conversion of [Ba(H2O)9]²⁺ to dissolved [Ba(C3H2O4)(H2O)6] in water with uptake of one C3H2O4²⁻ and loss of 3 H2O, ligand, in any protonation state: malonate by PBE0-D3(BJ)/SMD//B3LYP-D4 with no outer waters (remark: the same calculation in ωB97M-V/SMD missed its lab check; the method's mean absolute error on like measurements is 8.8 log units) -> log₁₀ K_bind (25 °C) 7.5
aqueous-phase ligand substitution step [Co(C3H4N2)(H2O)5]²⁺ + C3H4N2 ⇄ [Co(C3H4N2)2(H2O)4]²⁺ + H2O, ligand, in any protonation state: imidazole by ωB97M-V/C-PCM//B3LYP-D4 with no outer waters (remark: the same calculation in ωB97M-V/SMD missed its lab check) -> log₁₀ K_bind (25 °C) 5.7
the aqueous equilibrium [Ru(NH3)4(H2O)2]²⁺ + NH3 ⇌ [Ru(NH3)5(H2O)]²⁺ + H2O by PBE0-D3(BJ)/SMD//B3LYP-D4 with 12 explicit outer waters (remark: the same calculation in ωB97M-V/SMD missed its lab check; the method's mean absolute error on like measurements is 2.2 log units) -> log₁₀ K_bind (25 °C) 5.4
formation of [PbF(H2O)3]⁺ from [Pb(H2O)6]²⁺ and F⁻ in aqueous solution with release of 3 H2O by r2SCAN-D4/SMD//B3LYP-D4 with 12 explicit outer waters (remark: the same calculation in ωB97M-V/SMD missed its lab check; the method's mean absolute error on like measurements is 1.9 log units) -> log₁₀ K_bind (25 °C) 1.6
TeCl4(H2O)2(aq) + Cl⁻ = TeCl5⁻ + 2 H2O by ωB97M-V/C-PCM//B3LYP-D4 with no outer waters (remark: the same calculation in ωB97M-V/SMD missed its lab check) -> log₁₀ K_bind (25 °C) 8.6
complexation reaction [MnF2(H2O)4] + F⁻ ⇌ [MnF3(H2O)3]⁻ + H2O in aqueous solution by PBE0-D3(BJ)/SMD//B3LYP-D4 with no outer waters (remark: the same calculation in ωB97M-V/SMD missed its lab check; the method's mean absolute error on like measurements is 8.8 log units) -> log₁₀ K_bind (25 °C) 8.7
formation of [In(C6H4NO2)(H2O)4]²⁺ and 2 H2O from [In(H2O)6]³⁺ and C6H4NO2⁻ in aqueous solution, ligand, in any protonation state: picolinate by PBE0-D3(BJ)/SMD//B3LYP-D4 with no outer waters (remark: the same calculation in ωB97M-V/SMD missed its lab check; the method's mean absolute error on like measurements is 8.8 log units) -> log₁₀ K_bind (25 °C) 18.0
the aqueous equilibrium [MoF2(H2O)4]⁺ + F⁻ ⇌ [MoF3(H2O)3] + H2O by r2SCAN-D4/SMD//B3LYP-D4 with 12 explicit outer waters (remark: the same calculation in ωB97M-V/SMD missed its lab check; the method's mean absolute error on like measurements is 1.9 log units) -> log₁₀ K_bind (25 °C) 3.9